Relaxed structures from a DFT study of Mn substituting for Si at the coincidence interface of tetragonal MoSi2(110) with O-terminated α-quartz SiO2(0001)

They can include metastable forms and reference structures, such as a clean host or a free molecule. Learned potentials proposed many of the starting structures, and made any amorphous part.

A periodic cell (MnMo47O84Si128, net moment 4.2 μB), relaxed in r2SCAN with the first 48 atoms held:
260
Lattice="13.5521 0 0 6.7438 11.755 0 -0.2335 0.089 22.9267" pbc="T T T"
Si 16.516 5.208 0.252
Si 14.206 8.975 0.281
Si 16.353 10.419 0.336
Si 7.395 2.476 0.444
Si 11.933 5.32 0.374
Si 7.378 5.059 0.493
Si 9.69 6.48 0.521
Si 7.354 10.395 0.459
Si 11.919 10.469 0.474
Mo 9.691 11.632 0.635
Si 2.939 2.711 0.666
Mo 9.672 3.852 0.741
Mo 14.16 3.919 0.703
Mo 7.372 7.801 0.739
Mo 16.52 7.82 0.676
Mo 18.681 11.581 0.721
Si 5.207 1.284 0.845
Mo 5.17 3.839 0.82
Si 14.221 6.475 0.783
Mo 11.906 7.844 0.814
Mo 14.148 11.671 0.774
Si 9.551 1.259 0.918
Si 5.196 6.381 0.853
Si 9.777 9.135 0.862
Si 18.684 9.075 0.961
Si 13.561 1.619 1.105
Si 11.735 5.017 20.385
Si 16.52 6.663 20.63
Si 7.005 3.799 20.745
Si 12.997 10.16 20.708
Si 10.858 0.272 20.845
Si 2.146 1.629 20.866
O 11.549 3.495 20.899
Si 7.978 8.313 20.953
O 2.802 5.294 21.49
O 13.618 8.91 21.526
O 2.365 0.235 21.636
O 16.378 7.924 21.607
O 7.434 2.557 21.688
O 6.739 5.064 21.739
O 11.591 6.006 21.662
O 17.234 10.795 21.851
O 12.468 11.173 21.883
O 11.331 1.356 22
O 8.478 7.139 22.009
O 7.2 9.367 21.969
O 1.94 2.75 22.056
Si 11.523 3.014 22.494
Si 4.03 0.564 2.942
Mo 1.8 1.885 2.882
Si 8.575 3.203 2.914
Si 13.046 3.305 2.929
Si 6.304 4.481 2.929
Si 10.805 4.5 2.858
Si 15.31 4.529 2.896
Mo 8.555 5.826 2.937
Si 10.819 7.13 2.938
Si 15.355 7.148 2.92
Si 8.514 8.412 2.933
Si 13.062 8.454 2.912
Si 8.55 11.037 2.89
Si 13.072 11.022 2.906
Si 17.548 11.035 2.891
Si 8.535 0.554 3.01
Mo 6.29 1.892 3.013
Mo 10.832 1.873 2.989
Si 4.049 3.229 2.965
Mo 4.036 5.83 3.009
Mo 13.073 5.84 2.957
Si 6.31 7.116 2.975
Si 17.536 8.422 3.018
Mo 6.296 9.728 3.013
Mo 10.787 9.745 3.016
Mo 15.326 9.73 3.006
Si 13.07 0.474 3.067
Si 5.189 1.246 5.188
Si 0.668 1.257 5.21
Si 9.712 1.255 5.222
Si 2.895 2.547 5.188
Si 7.438 2.551 5.24
Si 11.933 2.554 5.237
Mo 14.203 3.847 5.191
Mo 5.165 3.861 5.226
Mo 9.689 3.857 5.211
Si 2.9 5.17 5.226
Si 7.441 5.162 5.194
Si 11.94 5.165 5.204
Si 9.661 6.45 5.175
Si 5.147 6.463 5.209
Si 14.18 6.467 5.175
Mo 7.419 7.767 5.228
Mo 11.934 7.767 5.21
Mo 16.451 7.767 5.242
Si 5.163 9.085 5.236
Si 9.676 9.082 5.196
Si 14.202 9.091 5.189
Si 7.408 10.367 5.242
Si 11.928 10.382 5.218
Si 16.433 10.377 5.215
Mo 9.648 11.711 5.201
Mo 14.182 11.697 5.242
Mo 18.699 11.691 5.236
Si 4.035 0.577 7.423
Si 10.806 7.11 7.431
Si 15.322 7.142 7.442
Mo 10.788 9.723 7.445
Si 8.572 0.608 7.526
Si 13.056 0.6 7.468
Mo 1.776 1.903 7.451
Mo 6.292 1.899 7.47
Mo 10.823 1.93 7.467
Si 4.048 3.217 7.464
Si 13.056 3.193 7.527
Si 6.292 4.502 7.482
Si 10.811 4.487 7.53
Si 15.324 4.498 7.514
Mo 4.016 5.828 7.478
Mo 8.548 5.8 7.473
Mo 13.082 5.806 7.472
Si 6.287 7.125 7.485
Si 8.544 8.41 7.478
Si 13.057 8.428 7.468
Si 17.611 8.472 7.537
Mo 6.28 9.714 7.477
Mo 15.31 9.732 7.475
Si 8.518 11.023 7.473
Si 13.045 11.035 7.482
Si 17.57 11.064 7.517
Si 8.589 3.202 7.551
Mo 5.138 3.856 9.623
Mo 11.957 7.736 9.648
Mo 9.591 11.656 9.639
Si 0.6 1.216 9.652
Si 5.117 1.264 9.653
Si 2.916 2.429 9.652
Si 7.36 2.571 9.749
Si 7.434 5.114 9.726
Si 12.034 5.102 9.732
Si 5.142 6.5 9.71
Si 9.709 6.466 9.671
Si 14.194 6.461 9.687
Mo 7.446 7.729 9.715
Mo 16.439 7.86 9.698
Si 9.735 9.042 9.72
Si 11.841 10.362 9.745
Si 16.411 10.481 9.733
Mo 18.734 11.643 9.65
Mo 14.061 11.694 9.699
Mo 14.278 3.789 9.783
Mo 9.72 3.942 9.821
Si 2.957 5.282 9.782
Si 14.175 9.134 9.754
Si 7.385 10.32 9.754
Mn 9.693 1.26 10.013
Mo 5.149 9.145 10.271
Mo 12.151 2.585 10.799
Si 2.201 4.04 11.791
Si 6.75 0.539 11.932
O 9.966 3.691 11.918
Si 7.624 6.739 11.912
Si 16.641 8.71 11.936
Si 8.955 11.369 11.91
Si 12.308 7.585 11.972
O 3.599 3.276 12.312
O 18.257 8.81 12.527
O 5.442 1.305 12.561
O 12.564 2.012 12.595
O 13.609 6.983 12.749
O 0.89 0.062 12.754
O 8.741 5.902 12.752
O 9.625 10.21 12.815
O 6.313 6.679 12.921
O 15.78 9.638 12.94
O 15.342 4.948 13.088
O 7.685 0.233 13.229
Si 9.404 4.471 13.221
O 11.359 8.136 13.169
Si 4.527 2.407 13.337
Si 13.418 1.036 13.567
Si 5.544 7.911 13.637
Si 14.369 6.025 13.813
Si 10.467 9.306 13.835
O 8.232 3.64 14.028
Si 15.243 10.785 13.951
O 5.554 3.383 14.108
O 10.618 4.832 14.246
O 3.498 1.613 14.306
O 6.682 8.839 14.316
O 12.381 0.136 14.434
O 14.387 1.868 14.578
O 4.433 7.342 14.645
O 11.5 10.305 14.571
O 13.237 5.255 14.655
O 15.329 6.958 14.728
O 16.504 11.433 14.685
O 9.375 8.568 14.758
O 14.184 10.075 14.934
Si 6.915 3.566 14.984
Si 2.264 1.854 15.343
Si 11.774 5.114 15.34
Si 7.898 8.724 15.397
Si 17.881 11.758 15.457
Si 16.691 7.105 15.594
Si 12.73 10.252 15.625
O 6.737 4.95 15.801
O 7.012 2.317 16.02
O 2.457 3.303 16.002
O 11.449 6.493 16.137
O 10.906 1.396 16.233
O 7.647 7.408 16.265
O 7.896 10.065 16.272
O 2.337 0.673 16.445
O 11.886 3.867 16.361
O 3.388 5.75 16.425
O 12.692 11.645 16.424
O 12.505 8.955 16.53
O 18.157 10.535 16.486
O 16.551 8.397 16.553
Si 7.278 5.988 16.912
Si 6.567 1.208 17.12
Si 2.718 4.444 17.107
Si 11.322 2.612 17.204
Si 11.966 7.595 17.207
Si 8.506 11.163 17.277
Si 17.356 9.494 17.444
O 8.63 5.369 17.539
O 14.837 4.857 17.729
O 7.918 0.762 17.906
O 10.003 3.116 17.999
O 6.108 6.286 17.985
O 13.24 7.003 17.992
O 5.398 1.781 18.084
O 12.481 2.065 18.197
O 3.751 3.877 18.2
O 10.721 8.045 18.15
O 9.702 10.52 18.165
O 7.262 11.646 18.174
O 4.908 8.708 18.337
O 16.256 10.342 18.289
Si 9.353 4.451 18.65
Si 14.175 5.93 18.749
Si 5.558 7.388 19.044
Si 15.338 11.502 18.967
Si 13.247 0.942 19.074
Si 4.54 2.761 19.056
Si 10.351 9.332 19.069
O 10.562 5.315 19.303
O 15.381 6.708 19.472
O 8.217 4.053 19.716
O 13.213 5.126 19.756
O 11.72 9.808 19.775
O 14.137 10.837 19.8
O 9.572 0.619 19.941
O 3.434 1.949 19.923
O 4.433 6.673 19.929
O 6.861 7.819 19.914
O 18.895 11.817 19.901
O 0.763 1.679 20.029
O 5.607 3.506 20
O 9.248 8.906 20.179

A periodic cell (MnMo47O84Si128, net moment 4 μB), relaxed in r2SCAN with the first 48 atoms held:
260
Lattice="13.5521 0 0 6.7438 11.755 0 -0.2335 0.089 22.9267" pbc="T T T"
Si 16.516 5.208 0.252
Si 14.206 8.975 0.281
Si 16.353 10.419 0.336
Si 7.395 2.476 0.444
Si 11.933 5.32 0.374
Si 7.378 5.059 0.493
Si 9.69 6.48 0.521
Si 7.354 10.395 0.459
Si 11.919 10.469 0.474
Mo 9.691 11.632 0.635
Si 2.939 2.711 0.666
Mo 9.672 3.852 0.741
Mo 14.16 3.919 0.703
Mo 7.372 7.801 0.739
Mo 16.52 7.82 0.676
Mo 18.681 11.581 0.721
Si 5.207 1.284 0.845
Mo 5.17 3.839 0.82
Si 14.221 6.475 0.783
Mo 11.906 7.844 0.814
Mo 14.148 11.671 0.774
Si 9.551 1.259 0.918
Si 5.196 6.381 0.853
Si 9.777 9.135 0.862
Si 18.684 9.075 0.961
Si 13.561 1.619 1.105
Si 11.735 5.017 20.385
Si 16.52 6.663 20.63
Si 7.005 3.799 20.745
Si 12.997 10.16 20.708
Si 10.858 0.272 20.845
Si 2.146 1.629 20.866
O 11.549 3.495 20.899
Si 7.978 8.313 20.953
O 2.802 5.294 21.49
O 13.618 8.91 21.526
O 2.365 0.235 21.636
O 16.378 7.924 21.607
O 7.434 2.557 21.688
O 6.739 5.064 21.739
O 11.591 6.006 21.662
O 17.234 10.795 21.851
O 12.468 11.173 21.883
O 11.331 1.356 22
O 8.478 7.139 22.009
O 7.2 9.367 21.969
O 1.94 2.75 22.056
Si 11.523 3.014 22.494
Si 4.029 0.564 2.942
Mo 1.8 1.885 2.885
Si 8.576 3.206 2.91
Si 13.049 3.308 2.929
Si 6.303 4.483 2.929
Si 10.807 4.504 2.856
Si 15.312 4.53 2.898
Mo 8.556 5.83 2.938
Si 10.82 7.132 2.941
Si 15.356 7.149 2.923
Si 8.514 8.413 2.937
Si 13.061 8.455 2.916
Si 8.55 11.038 2.894
Si 13.071 11.021 2.904
Si 17.551 11.035 2.892
Si 8.535 0.553 3.007
Mo 6.29 1.893 3.009
Mo 10.835 1.873 2.986
Si 4.048 3.231 2.966
Mo 4.037 5.832 3.011
Mo 13.074 5.842 2.959
Si 6.311 7.118 2.979
Si 17.537 8.423 3.023
Mo 6.296 9.728 3.016
Mo 10.787 9.746 3.019
Mo 15.328 9.73 3.007
Si 13.072 0.474 3.071
Si 5.186 1.247 5.189
Si 0.668 1.257 5.22
Si 9.717 1.259 5.205
Si 2.893 2.547 5.196
Si 7.435 2.554 5.222
Si 11.942 2.56 5.219
Mo 14.202 3.848 5.192
Mo 5.167 3.861 5.225
Mo 9.691 3.862 5.204
Si 7.442 5.168 5.194
Si 11.943 5.169 5.209
Si 16.452 5.171 5.23
Si 5.148 6.465 5.213
Si 9.663 6.454 5.181
Si 14.181 6.467 5.183
Mo 7.419 7.771 5.238
Mo 11.937 7.767 5.215
Si 5.166 9.088 5.246
Si 9.678 9.083 5.204
Si 14.203 9.094 5.197
Si 11.929 10.382 5.226
Si 16.434 10.379 5.216
Mo 9.647 11.711 5.206
Mo 14.181 11.698 5.231
Mo 18.704 11.692 5.246
Mo 16.451 7.773 5.25
Si 7.408 10.368 5.252
Si 4.029 0.572 7.432
Si 10.812 7.116 7.449
Mo 10.801 9.715 7.441
Si 8.568 0.612 7.462
Si 13.057 0.619 7.5
Mo 1.766 1.91 7.453
Mo 6.303 1.899 7.459
Mo 10.807 1.929 7.457
Si 4.047 3.213 7.464
Si 8.575 3.215 7.502
Si 13.063 3.199 7.54
Si 6.29 4.503 7.483
Si 10.814 4.489 7.528
Si 15.318 4.495 7.528
Mo 4.021 5.824 7.473
Mo 8.552 5.798 7.482
Mo 13.078 5.804 7.478
Si 6.289 7.12 7.5
Si 15.324 7.14 7.452
Si 8.554 8.41 7.501
Si 13.059 8.429 7.483
Mo 6.277 9.713 7.512
Mo 15.314 9.753 7.487
Si 8.524 11.028 7.486
Si 13.051 11.05 7.499
Si 17.584 11.057 7.518
Si 17.609 8.461 7.55
Si 5.115 1.249 9.63
Mo 5.133 3.856 9.623
Mo 9.618 11.659 9.598
Si 9.786 1.291 9.726
Si 2.915 2.427 9.655
Si 7.364 2.566 9.731
Si 7.447 5.108 9.73
Si 2.945 5.24 9.749
Si 5.129 6.462 9.745
Si 9.723 6.458 9.681
Si 14.195 6.462 9.7
Mo 7.441 7.725 9.73
Mo 11.968 7.739 9.671
Mo 16.44 7.841 9.705
Si 11.853 10.363 9.742
Mo 14.128 11.742 9.693
Mo 18.694 11.71 9.673
Si 0.617 1.24 9.757
Mo 14.298 3.816 9.807
Mo 9.719 3.87 9.779
Si 12.041 5.076 9.753
Si 9.738 9.061 9.778
Si 14.188 9.149 9.77
Si 7.39 10.353 9.784
Si 16.403 10.488 9.757
Mo 5.144 9.128 10.154
Mo 11.9 2.555 10.841
Si 6.725 0.508 11.923
O 10.024 3.701 11.92
Si 15.616 3.902 11.884
Si 7.626 6.728 11.923
Si 16.655 8.724 11.932
Si 12.383 7.466 11.997
Mn 8.871 11.187 12.128
O 3.549 3.22 12.273
O 10.11 9.86 12.376
O 5.383 1.262 12.507
O 18.247 8.808 12.527
O 0.542 0.223 12.564
O 13.743 6.831 12.642
O 12.337 2.205 12.684
O 8.743 5.874 12.738
O 6.325 6.693 12.938
O 15.774 9.627 12.944
Si 9.412 4.447 13.216
O 15.341 4.805 13.212
O 7.582 0.156 13.254
Si 4.488 2.364 13.311
O 11.54 7.867 13.335
Si 13.259 1.158 13.54
Si 5.541 7.929 13.637
Si 10.612 9.159 13.707
Si 14.388 5.961 13.845
O 8.212 3.614 13.991
Si 15.209 10.751 13.967
O 5.535 3.335 14.066
O 3.445 1.593 14.281
O 10.583 4.816 14.282
O 6.67 8.879 14.302
O 12.29 0.258 14.488
O 14.332 1.93 14.521
O 11.551 10.214 14.51
O 9.355 8.648 14.589
O 13.201 5.294 14.693
O 15.349 6.928 14.72
O 4.448 7.345 14.66
O 16.44 11.462 14.686
Si 6.897 3.515 14.952
O 14.206 10.008 14.982
Si 2.192 1.836 15.306
Si 7.926 8.694 15.329
Si 11.741 5.098 15.369
Si 17.802 11.781 15.486
Si 16.706 7.074 15.598
Si 12.727 10.196 15.618
O 6.714 4.871 15.815
O 6.99 2.248 15.968
O 2.429 3.247 16.034
O 7.72 7.3 16.083
O 11.392 6.447 16.204
O 10.786 1.369 16.332
O 7.913 9.937 16.339
O 2.245 0.606 16.356
O 11.873 3.821 16.353
O 3.398 5.696 16.393
O 12.665 11.596 16.412
O 12.477 8.916 16.54
O 18.107 10.517 16.458
O 16.552 8.342 16.586
Si 7.283 5.966 16.858
Si 6.545 1.167 17.094
Si 2.711 4.415 17.104
Si 11.296 2.598 17.235
Si 11.935 7.571 17.236
Si 8.485 11.12 17.264
Si 17.338 9.48 17.443
O 8.617 5.366 17.542
O 14.839 4.865 17.724
O 7.895 0.743 17.894
O 6.122 6.363 17.913
O 10.006 3.135 18.048
O 13.216 6.99 18.019
O 5.383 1.763 18.059
O 12.48 2.047 18.197
O 3.746 3.866 18.204
O 10.693 8.05 18.169
O 9.708 10.55 18.172
O 7.246 11.616 18.165
O 16.233 10.325 18.282
O 4.907 8.74 18.355
Si 9.351 4.476 18.665
Si 14.171 5.923 18.756
Si 4.543 2.746 19.046
Si 5.56 7.404 19.028
Si 15.332 11.497 18.959
Si 13.249 0.923 19.068
Si 10.343 9.352 19.073
O 10.563 5.342 19.311
O 15.372 6.707 19.482
O 8.226 4.082 19.741
O 13.218 5.106 19.763
O 11.719 9.813 19.777
O 14.138 10.842 19.81
O 9.577 0.612 19.928
O 3.444 1.945 19.933
O 4.429 6.673 19.902
O 6.86 7.808 19.918
O 18.9 11.809 19.912
O 0.772 1.665 20.015
O 5.623 3.493 19.977
O 9.239 8.93 20.187

A periodic cell (MnMo47O84Si128, net moment 3.4 μB), relaxed in r2SCAN with the first 48 atoms held:
260
Lattice="13.5521 0 0 6.7438 11.755 0 -0.2335 0.089 22.9267" pbc="T T T"
Si 16.516 5.208 0.252
Si 14.206 8.975 0.281
Si 16.353 10.419 0.336
Si 7.395 2.476 0.444
Si 11.933 5.32 0.374
Si 7.378 5.059 0.493
Si 9.69 6.48 0.521
Si 7.354 10.395 0.459
Si 11.919 10.469 0.474
Mo 9.691 11.632 0.635
Si 2.939 2.711 0.666
Mo 9.672 3.852 0.741
Mo 14.16 3.919 0.703
Mo 7.372 7.801 0.739
Mo 16.52 7.82 0.676
Mo 18.681 11.581 0.721
Si 5.207 1.284 0.845
Mo 5.17 3.839 0.82
Si 14.221 6.475 0.783
Mo 11.906 7.844 0.814
Mo 14.148 11.671 0.774
Si 9.551 1.259 0.918
Si 5.196 6.381 0.853
Si 9.777 9.135 0.862
Si 18.684 9.075 0.961
Si 13.561 1.619 1.105
Si 11.735 5.017 20.385
Si 16.52 6.663 20.63
Si 7.005 3.799 20.745
Si 12.997 10.16 20.708
Si 10.858 0.272 20.845
Si 2.146 1.629 20.866
O 11.549 3.495 20.899
Si 7.978 8.313 20.953
O 2.802 5.294 21.49
O 13.618 8.91 21.526
O 2.365 0.235 21.636
O 16.378 7.924 21.607
O 7.434 2.557 21.688
O 6.739 5.064 21.739
O 11.591 6.006 21.662
O 17.234 10.795 21.851
O 12.468 11.173 21.883
O 11.331 1.356 22
O 8.478 7.139 22.009
O 7.2 9.367 21.969
O 1.94 2.75 22.056
Si 11.523 3.014 22.494
Si 4.017 0.564 2.947
Mo 1.789 1.886 2.893
Si 8.559 3.204 2.909
Si 13.037 3.305 2.922
Si 6.287 4.48 2.94
Si 10.792 4.501 2.859
Si 15.301 4.528 2.898
Mo 8.539 5.826 2.942
Si 10.806 7.131 2.938
Si 15.346 7.147 2.922
Si 8.501 8.41 2.938
Si 13.048 8.454 2.916
Si 8.539 11.037 2.892
Si 13.057 11.022 2.902
Si 17.537 11.033 2.886
Si 8.52 0.553 3.007
Mo 6.275 1.89 3.015
Mo 10.82 1.871 2.989
Si 4.038 3.231 2.971
Mo 4.025 5.832 3.013
Mo 13.062 5.839 2.959
Si 6.298 7.115 2.981
Si 17.525 8.421 3.023
Mo 6.284 9.726 3.019
Mo 10.772 9.745 3.022
Mo 15.313 9.728 3.007
Si 13.058 0.473 3.068
Si 5.164 1.25 5.199
Si 9.692 1.256 5.203
Si 14.201 1.254 5.213
Si 2.877 2.547 5.206
Si 7.405 2.55 5.235
Si 11.919 2.556 5.217
Mo 14.18 3.845 5.201
Mo 5.139 3.858 5.242
Mo 9.663 3.856 5.208
Si 7.412 5.16 5.206
Si 11.915 5.168 5.2
Si 16.434 5.168 5.237
Si 9.635 6.449 5.179
Si 5.123 6.457 5.224
Si 14.155 6.469 5.175
Mo 7.394 7.763 5.244
Mo 11.909 7.77 5.214
Si 5.144 9.081 5.245
Si 9.653 9.082 5.205
Si 14.181 9.093 5.195
Si 11.906 10.382 5.225
Si 16.411 10.374 5.211
Mo 9.627 11.709 5.214
Mo 14.157 11.697 5.235
Mo 18.681 11.687 5.239
Mo 16.431 7.765 5.254
Si 7.387 10.363 5.251
Si 4 0.576 7.432
Si 10.769 7.115 7.441
Si 15.284 7.148 7.448
Si 8.544 0.607 7.459
Si 13.026 0.6 7.468
Mo 1.748 1.894 7.468
Mo 6.263 1.901 7.491
Mo 10.782 1.923 7.454
Si 4.011 3.206 7.538
Si 8.537 3.207 7.512
Si 13.025 3.2 7.539
Si 6.237 4.491 7.527
Si 10.768 4.483 7.512
Si 15.27 4.489 7.497
Mo 3.986 5.805 7.512
Mo 8.508 5.787 7.492
Mo 13.03 5.823 7.457
Si 6.253 7.112 7.514
Si 8.512 8.402 7.497
Si 13.026 8.434 7.475
Mo 6.248 9.703 7.502
Mo 10.762 9.722 7.46
Mo 15.286 9.749 7.478
Si 8.488 11.018 7.491
Si 13.021 11.045 7.494
Si 17.554 11.048 7.504
Si 17.58 8.459 7.554
Si 5.084 1.201 9.664
Si 9.765 1.277 9.709
Si 14.078 1.274 9.677
Si 2.776 2.416 9.734
Si 7.336 2.545 9.744
Mo 14.116 3.846 9.691
Si 7.411 5.093 9.745
Si 11.941 5.1 9.705
Si 16.335 5.334 9.711
Si 9.685 6.436 9.681
Si 14.111 6.469 9.692
Mo 7.423 7.708 9.735
Mo 11.921 7.757 9.66
Mo 16.406 7.861 9.711
Si 9.693 9.041 9.743
Si 11.823 10.362 9.748
Si 16.383 10.474 9.744
Mo 9.56 11.652 9.654
Mo 14.118 11.725 9.676
Mo 18.671 11.676 9.655
Mo 5.057 3.787 9.803
Mo 9.677 3.854 9.77
Si 5.086 6.455 9.78
Si 14.161 9.146 9.762
Si 7.349 10.329 9.786
Mo 18.663 9.137 10.204
Mo 11.894 2.553 10.79
Mn 2.697 4 11.637
Si 6.92 0.492 11.939
O 10.131 3.677 11.923
Si 7.693 6.71 11.922
Si 8.936 11.401 11.934
O 4.515 3.423 12.03
Si 12.318 7.594 12.003
Si 16.686 8.675 11.963
O 18.306 8.733 12.506
O 12.506 2.051 12.585
O 0.857 0.121 12.726
O 5.614 1.11 12.693
O 8.843 5.862 12.699
O 13.591 6.961 12.769
O 9.615 10.289 12.884
O 15.305 4.88 12.984
O 6.426 6.666 12.97
O 15.888 9.617 12.995
O 7.989 0.285 13.144
Si 9.564 4.474 13.216
O 11.393 8.238 13.165
Si 4.828 2.424 13.262
Si 13.395 1.104 13.55
Si 5.606 7.888 13.644
Si 14.452 5.968 13.76
Si 10.457 9.345 13.871
O 3.472 1.892 14.023
Si 15.339 10.788 13.967
O 8.433 3.652 14.091
O 10.77 4.925 14.205
O 5.785 3.229 14.264
O 6.694 8.871 14.326
O 12.398 0.178 14.447
O 14.396 1.935 14.529
O 15.431 6.96 14.63
O 13.359 5.286 14.742
O 4.523 7.294 14.661
O 9.362 8.535 14.73
O 11.434 10.328 14.689
O 14.138 10.136 14.816
O 16.544 11.368 14.831
Si 7.129 3.594 15.068
Si 2.321 1.964 15.198
Si 11.873 5.2 15.355
Si 7.911 8.779 15.406
Si 17.939 11.794 15.516
Si 16.738 7.125 15.564
Si 12.752 10.334 15.627
O 6.873 5.038 15.755
O 2.497 3.367 15.955
O 11.531 6.614 16.094
O 10.954 1.465 16.228
O 7.255 2.445 16.208
O 7.964 10.163 16.206
O 2.459 0.732 16.271
O 12.77 11.784 16.324
O 11.877 3.972 16.409
O 7.637 7.524 16.358
O 3.386 5.814 16.479
O 16.615 8.468 16.467
O 12.624 9.073 16.612
O 18.252 10.609 16.584
Si 7.318 6.056 16.925
Si 6.651 1.271 17.149
Si 2.726 4.474 17.1
Si 11.329 2.685 17.213
Si 12.02 7.69 17.204
Si 8.574 11.288 17.184
Si 17.404 9.511 17.438
O 8.666 5.452 17.569
O 14.838 4.863 17.73
O 7.948 0.72 17.937
O 9.987 3.15 17.994
O 6.117 6.263 17.988
O 13.244 7.036 18.021
O 5.44 1.804 18.09
O 10.733 8.135 18.099
O 9.71 10.615 18.147
O 7.318 11.816 18.056
O 12.469 2.145 18.23
O 3.75 3.875 18.188
O 4.923 8.683 18.331
O 16.286 10.311 18.309
Si 9.35 4.483 18.656
Si 14.174 5.938 18.748
Si 13.25 0.99 19.048
Si 5.564 7.366 19.045
Si 10.335 9.398 19.044
Si 15.362 11.463 18.986
Si 4.544 2.767 19.052
O 10.559 5.334 19.322
O 15.382 6.711 19.476
O 8.204 4.065 19.706
O 13.211 5.129 19.753
O 11.702 9.843 19.785
O 14.157 10.805 19.812
O 12.153 0.087 19.871
O 3.432 1.947 19.913
O 4.434 6.662 19.933
O 6.857 7.798 19.93
O 9.566 0.61 19.957
O 5.595 3.51 20.019
O 0.753 1.681 20.052
O 9.222 8.931 20.14
